When Hg<sub>3</sub>S<sub>2</sub>Te (P6<sub>3</sub>mc, #186) is calculated with r2SCAN, the average volume per atom is 29.0 Å^3/atom.
When Au2HgSiS3Te (Cm) (+0.75% biaxial strain in the (001) plane) is calculated with HSE06, the average volume per atom is 26.6 Å^3/atom.
When Ca2HfSe4 (I4/mmm) is calculated with PBEsol, the average volume per atom is 27.1 Å^3/atom.
We ran LDA on YAu<sub>2</sub>Al<sub>3</sub> (P6/mmm, #191) and found that its average volume per atom is 17.9 Å^3/atom.
We ran TPSS on SrMgInAl<sub>2</sub> (Imm2, #44) and found that its average volume per atom is 24.8 Å^3/atom.
We ran LDA on Ti<sub>2</sub>ZrC<sub>3</sub> (Immm, #71) and found that its average volume per atom is 10.7 Å^3/atom.
We ran AM05 on Ag<sub>2</sub>TeI<sub>4</sub> (I4/m, #87) (+1.6% biaxial strain in the (100) plane) and found that its average volume per atom is 41.5 Å^3/atom.
We ran PBEsol on ordered CsBa<sub>0.25</sub>Sr<sub>0.75</sub>Bi (I-42m, #121) (-1.6% biaxial strain in the (001) plane) and found that its average volume per atom is 48.6 Å^3/atom.